Formula & Symmetry & System & Method & Remark & Result \\
\hline
orthorhombic CuSbTeS & Pnma & - & vdW-DF3-opt2 & - & net magnetic moment μ 0.0 μB/atom \\
BaCuFeO3 & Pna21 & - & r2SCAN+U & - & theoretical density 4.63 g cm⁻³; E$_{compound}$ − E$_{competing}$ phases 87 meV per atom \\
AgCu2SbO4 & Pm & - & r2SCAN+rVV10 & - & E$_{compound}$ − E$_{competing}$ phases 104 meV per atom; electronic DOS g(E$_{F}$) 0.08 per eV per atom \\
monoclinic ScInSb$_{2}$ & Pc & - & r2SCAN+rVV10 & - & net magnetic moment μ 0.0 μB/atom \\
monoclinic Ga$_{2}$C & C2 & - & r2SCAN & - & calculated E$_{gap}$ 0.0 eV \\
trigonal Ga$_{2}$GeWN$_{4}$ & P3m1 & - & r2SCAN & - & E$_{f}$ -0.2 eV atom⁻¹ \\
monoclinic MgScAlSiN$_{4}$ & Pc & - & HSE06 & - & calculated lowest direct bandgap 4.83 eV \\
tetragonal K$_{2}$BaMnFe$_{2}$O$_{6}$ & I$\bar{4}$2d & - & r2SCAN+U & - & E$_{f}$ -2.0 eV atom⁻¹ \\
Co6B & Cmcm & - & r2SCAN & the magnetic order is undecided & net magnetic moment μ 1.4 μB/atom \\
Li3MnAl2NbO7 & R3m & - & r2SCAN+U & - & largest atomic magnetic moment 3.73 Bohr magnetons; net magnetization 0.00 T; energy gain of the FM state over the most stable alternative spin configuration -385 meV per magnetic atom \\
orthorhombic Ti$_{4}$O & Cmce & - & PBEsol & - & compression modulus 146 GPa \\
Ti4W2N7 & P-3m1 & no spin & r2SCAN & - & E$_{f}$ -1.2 eV atom⁻¹ \\